{"compound": "orthorhombic Ca₂Cs₂Br₅Cl", "space_group": "#38", "method": "HSE06", "remark": "doubtful: it includes the strain energy of another functional's geometry", "energy of mixing ΔE_mix (reference states: CsCaCl₃ and CsCaBr₃, both in space group P4/mbm) [meV/atom]": 0.188}